- AlBeCaSiAs (space group P3m1), gap: own, wavelength: 365, period: 100, width: 30, height: 150: r2SCAN, with independent particles 365 nm refractive index (RI) of the film 4.26, k (film, λ = 365 nm) 2.17